DFT results

Calculations on TlCr2 in I4/mmm with DFT-PBE yield an average DOS within approximately ±0.4 eV of the Fermi level of 0.934 states/eV per atom.